Computed values

vacancy of W in free-standing monolayer WSe2 (2H) under 2% biaxial compression by r²SCAN+rVV10 -> most stable charge with Fermi level in mid gap 0.00 e